Computed values

r²SCAN run on amorphous InGaZnO4 of low density (5.53 g/cm³), O atom (bonded to 2 In and 1 Ga at 1.80 to 2.16 Å), defect-free, quenched sample 5 (remark: such values missed their lab check; a learned potential made the glass) finished: quadrupole coupling C_Q of ¹⁷O = 4.95 MHz, field-gradient asymmetry η = 0.73